Computed values

Pd5NiC2 (C2)
functional: BEEF-vdW
remark: doubtful: it includes the strain energy of another functional's geometry
energy of mixing from Ni3C and Pd3C in the R-3c structure: 25.42 meV/atom